[DFT (LDA)] parallel bilayer of H-WTe2 on PtS2 in AbC BcB stacking, sites lettered from the bottom, anions in capitals, strained to a common lattice (remark: not checked against measurements): energy relative to AbC AbA stacking = -19.45 meV per unit cell, interlayer separation measured between the facing planes of atoms = 3.028 angstrom, Δφ (electrostatic potential in vacuum, above minus below) = 386.3 mV, interlayer shear mode frequency in the rigid-layer approximation = 18.3 cm⁻¹, out-of-plane rigid-layer mode frequency = 29.8 cm⁻¹